PET-MAD-S 1.6 (machine-learned potential) predicts that Ta2MoGa [P4/mmm] has an E_f of -0.22 eV atom⁻¹. MACE-MPA-0 (machine-learned potential) predicts that CuAu2Zn [I-4m2] (remark: without LO-TO splitting) has a highest phonon wavenumber at q = 0 (without LO–TO splitting) of 146 cm-1.